[WC] Mg2HgZnS4 (I-42m): formation energy from the elements = -0.97 eV/atom
[DFT-PBEsol] In3PAs2 (Pm): formation energy from the elements = -0.19 eV/atom
[PET-OMat-S (machine-learned potential)] MoPt5 (P-62m): formation energy from the elements = -0.19 eV/atom
[DFT-HSE06] CaV2Ga4 (I4/mmm) (remark: doubtful: it includes the strain energy of another functional's geometry): formation energy from the elements = -0.35 eV/atom
[MACE-MPA-0 (machine-learned potential)] Th2NSbO (I-4m2): formation energy from the elements = -2.29 eV/atom
[HSE06+D3(BJ)] HfTiSe3Te (Pm), two-dimensional crystal, 1-layer-thick film (remark: doubtful: it includes the strain energy of another functional's geometry): formation energy from the elements = -1.09 eV/atom
[PET-MAD-S 1.6 (machine-learned potential)] Tl2CdGeS4 (I-42m): formation energy from the elements = -0.61 eV/atom
[DFT-PBEsol] LaYAl2 (P4/mmm): formation energy from the elements = -0.39 eV/atom
[DFT (LDA)] HfTeH2 (R3m) (remark: doubtful: it includes the strain energy of another functional's geometry): formation energy from the elements = -0.68 eV/atom
[DFT-PBEsol] CoPTe (P21/c): formation energy from the elements = -0.41 eV/atom
[DFT-HSE06] Cd2Zn2Se3Te (Pm) (remark: doubtful: it includes the strain energy of another functional's geometry): formation energy from the elements = -0.75 eV/atom
[DFT-r2SCAN] BaAuGa (P213): formation energy from the elements = -0.74 eV/atom